| formula | symmetry | case | functional | isotropic part of the nitrogen-14 hyperfine tensor [MHz] | nitrogen-14 anisotropic hyperfine parameter (A∥ − a)/2 [MHz] | ¹⁴N nuclear quadrupole coupling constant [MHz] | local spin population from Voronoi analysis [electrons] |
|---|---|---|---|---|---|---|---|
| wurtzite AlN | P63mc | Hf on Al's site next to Mg on Al's site, charge +1, spin 1/2, about Cs symmetry, nucleus: N with 4 Al at 1.89 to 1.90 Å, 2.89 Å from the atom with the most spin | PBEsol on HSE06 geometries | 1.53 | 3.41 | 0.41 | 0.065 |